Calculated properties

compound; space group; case; functional; result
NbO; #221; -; r2SCAN+SOC; average DOS within approximately ±0.4 eV of the Fermi level 0.371 states/eV per atom
(10-10)-oriented Ti6Ga2As surface; #189; t_film = 18.1 Å; DFT (PBEsol); E_vac − EF 4.1 eV